First-principles data

At the r2SCAN+rVV10 level, SnCl4·3H2O (P2_1/c) shows an electrons per atom (filled shells, Sn 5s) of 0.9, a band centre from the valence band top (filled shells, Sn 5s) of -7.67 eV, an electrons per atom (filled shells, Sn 5p) of 1.1, a band centre from the valence band top (filled shells, Sn 5p) of -3.30 eV, an electrons per atom (filled shells, O 2p) of 5.0 and a band centre from the valence band top (filled shells, O 2p) of -4.27 eV.
According to r2SCAN+rVV10, NaAg2YCl6 (R3) has an electrons per atom (filled shells, Ag 4d) of 9.9, a band centre from the valence band top (filled shells, Ag 4d) of -1.70 eV, an electrons per atom (filled shells, Y 4d) of 1.6, an electrons per atom (filled shells, Cl 3p) of 5.6 and a band centre from the valence band top (filled shells, Cl 3p) of -2.79 eV.
At the DFT-r2SCAN level, Co1 H4 Rb1 (C2/m) shows an electrons per atom (filled shells, Rb 4p) of 6.0, a band centre from the valence band top (filled shells, Rb 4p) of -11.97 eV, an electrons per atom (filled shells, Co 3d) of 7.9, a band centre from the valence band top (filled shells, Co 3d) of -1.92 eV, an electrons per atom (filled shells, H 1s) of 1.3 and a band centre from the valence band top (filled shells, H 1s) of -4.32 eV.
At the DFT-r2SCAN level, La3 Mo2 N6 (I4/mmm) shows an electrons per atom (filled shells, N 2p) of 3.9 and a band centre from the Fermi level (filled shells, N 2p) of -4.16 eV.
According to DFT-r2SCAN, cubic YOF (F-43m) has an electrons per atom (filled shells, Y 4d) of 1.1, a band centre from the valence band top (filled shells, Y 4d) of -2.17 eV, an electrons per atom (filled shells, O 2p) of 5.0, a band centre from the valence band top (filled shells, O 2p) of -0.39 eV, an electrons per atom (filled shells, F 2p) of 5.5 and a band centre from the valence band top (filled shells, F 2p) of -4.27 eV.
At the DFT-r2SCAN level, Ga1 O6 Pa1 Sr2 (P2_1/c) shows an electrons per atom (filled shells, Pa 5f) of 1.6, a band centre from the valence band top (filled shells, Pa 5f) of -1.64 eV, an electrons per atom (filled shells, O 2p) of 4.9 and a band centre from the valence band top (filled shells, O 2p) of -1.86 eV.
At the r2SCAN+rVV10 level, BaCaTe2 (C2/m) shows an electrons per atom (filled shells, Ba 5p) of 6.0, a band centre from the valence band top (filled shells, Ba 5p) of -12.64 eV, an electrons per atom (filled shells, Te 5s) of 1.9, a band centre from the valence band top (filled shells, Te 5s) of -9.66 eV, an electrons per atom (filled shells, Te 5p) of 5.4 and a band centre from the valence band top (filled shells, Te 5p) of -1.31 eV.
According to DFT-r2SCAN, Sr2TiS8O28 (P21/c) has an electrons per atom (filled shells, Ti 3d) of 2.0, a band centre from the valence band top (filled shells, Ti 3d) of -4.84 eV, an electrons per atom (filled shells, S 3p) of 1.3, a band centre from the valence band top (filled shells, S 3p) of -6.71 eV, an electrons per atom (filled shells, O 2p) of 4.8 and a band centre from the valence band top (filled shells, O 2p) of -3.34 eV.
According to DFT-r2SCAN, Y9Pt13 (C2/m) has an electrons per atom (filled shells, Y 4d) of 2.0, a band centre from the Fermi level (filled shells, Y 4d) of -3.13 eV, an electrons per atom (filled shells, Pt 5d) of 9.0 and a band centre from the Fermi level (filled shells, Pt 5d) of -3.28 eV.
According to r2SCAN+rVV10, As3 Bi1 Y4 (P6_3/mmc) has an electrons per atom (filled shells, Y 4d) of 1.9, an electrons per atom (filled shells, Bi 6s) of 1.6, a band centre from the Fermi level (filled shells, Bi 6s) of -10.46 eV, an electrons per atom (filled shells, Bi 6p) of 3.8, a band centre from the Fermi level (filled shells, Bi 6p) of -1.91 eV and an electrons per atom (filled shells, As 4s) of 1.5.
At the r2SCAN+rVV10 level, C5H9DyN2O8 (C222_1) shows an electrons per atom (filled shells, N 2p) of 4.1, a band centre from the valence band top (filled shells, N 2p) of -5.20 eV, an electrons per atom (filled shells, H 1s) of 0.7, a band centre from the valence band top (filled shells, H 1s) of -5.91 eV, an electrons per atom (filled shells, Dy 5d) of 1.2 and a band centre from the valence band top (filled shells, Dy 5d) of -3.91 eV.
According to DFT-r2SCAN, thortveitite-type Mg2As2O7 (C2/m) has an electrons per atom (filled shells, As 4s) of 0.5, a band centre from the valence band top (filled shells, As 4s) of -8.47 eV, an electrons per atom (filled shells, As 4p) of 1.2, a band centre from the valence band top (filled shells, As 4p) of -4.72 eV, an electrons per atom (filled shells, O 2p) of 5.1 and a band centre from the valence band top (filled shells, O 2p) of -2.21 eV.
At the r2SCAN+rVV10 level, SrTh2Se5 (P21/c) shows an electrons per atom (filled shells, Th 6d) of 2.3, an electrons per atom (filled shells, Th 5f) of 0.6, a band centre from the valence band top (filled shells, Th 5f) of -1.51 eV, an electrons per atom (filled shells, Se 4p) of 4.6 and a band centre from the valence band top (filled shells, Se 4p) of -2.11 eV.
According to DFT-r2SCAN, Al4 Ga1 Y5 (P4/mmm) has an electrons per atom (filled shells, Y 4d) of 2.2, a band centre from the Fermi level (filled shells, Y 4d) of -2.19 eV, an electrons per atom (filled shells, Ga 4s) of 1.2, a band centre from the Fermi level (filled shells, Ga 4s) of -6.55 eV, an electrons per atom (filled shells, Ga 4p) of 2.2 and a band centre from the Fermi level (filled shells, Ga 4p) of -2.22 eV.
At the DFT-r2SCAN level, B2 Na2 O7 U1 (C2/c) shows an electrons per atom (filled shells, O 2p) of 4.7 and a band centre from the valence band top (filled shells, O 2p) of -2.70 eV.
According to DFT-r2SCAN, LaAgOSe (P4/nmm) has an electrons per atom (filled shells, O 2p) of 4.7, a band centre from the valence band top (filled shells, O 2p) of -3.02 eV, an electrons per atom (filled shells, Se 4p) of 4.8 and a band centre from the valence band top (filled shells, Se 4p) of -2.36 eV.
At the r2SCAN+U level, Cs1 Np1 O6 U1 (Imma) shows an electrons per atom (filled shells, Np 6d) of 1.5, a band centre from the valence band top (filled shells, Np 6d) of -3.88 eV, an electrons per atom (filled shells, Np 5f) of 3.6, a band centre from the valence band top (filled shells, Np 5f) of -1.60 eV, an electrons per atom (filled shells, O 2p) of 4.6 and a band centre from the valence band top (filled shells, O 2p) of -2.88 eV.
At the r2SCAN+rVV10 level, Br6 Cs2 Hg1 Zn2 (P-1) shows an electrons per atom (filled shells, Br 4p) of 5.7 and a band centre from the valence band top (filled shells, Br 4p) of -1.68 eV.
According to DFT-r2SCAN, YAu4GaAl2 (R-3m) has an electrons per atom (filled shells, Ga 4p) of 2.4, a band centre from the Fermi level (filled shells, Ga 4p) of -3.97 eV, an electrons per atom (filled shells, Al 3p) of 2.3 and a band centre from the Fermi level (filled shells, Al 3p) of -4.15 eV.
At the r2SCAN+rVV10 level, C2H8Cl2MnN4O2 (Iba2) shows an electrons per atom (filled shells, N 2p) of 4.2, a band centre from the valence band top (filled shells, N 2p) of -6.34 eV, an electrons per atom (filled shells, H 1s) of 0.5, a band centre from the valence band top (filled shells, H 1s) of -8.77 eV, an electrons per atom (filled shells, Cl 3p) of 5.7 and a band centre from the valence band top (filled shells, Cl 3p) of -2.99 eV.
According to DFT-r2SCAN, F12 Fr2 Ga3 Na1 (R-3m) has an electrons per atom (filled shells, Ga 4s) of 0.4, a band centre from the valence band top (filled shells, Ga 4s) of -5.03 eV, an electrons per atom (filled shells, Ga 4p) of 0.6, a band centre from the valence band top (filled shells, Ga 4p) of -3.02 eV, an electrons per atom (filled shells, F 2p) of 5.7 and a band centre from the valence band top (filled shells, F 2p) of -1.35 eV.
According to DFT-r2SCAN, Cu4 Mn1 Pt1 (C2/m) has an electrons per atom (filled shells, Mn 3d) of 5.5, a band centre from the Fermi level (filled shells, Mn 3d) of -3.28 eV, an electrons per atom (filled shells, Pt 5d) of 9.2, a band centre from the Fermi level (filled shells, Pt 5d) of -3.56 eV, an electrons per atom (filled shells, Cu 3d) of 9.8 and a band centre from the Fermi level (filled shells, Cu 3d) of -3.04 eV.
According to DFT-r2SCAN, full-Heusler HfMnRh2 has an electrons per atom (filled shells, Hf 5d) of 2.9, a band centre from the Fermi level (filled shells, Hf 5d) of -3.50 eV, an electrons per atom (filled shells, Mn 3d) of 5.4, a band centre from the Fermi level (filled shells, Mn 3d) of -3.41 eV, an electrons per atom (filled shells, Rh 4d) of 8.4 and a band centre from the Fermi level (filled shells, Rh 4d) of -3.29 eV.
At the DFT-r2SCAN level, Au4 Cu1 Sn3 Sr2 (P-4m2) shows an electrons per atom (filled shells, Sn 5p) of 3.3 and a band centre from the Fermi level (filled shells, Sn 5p) of -2.95 eV.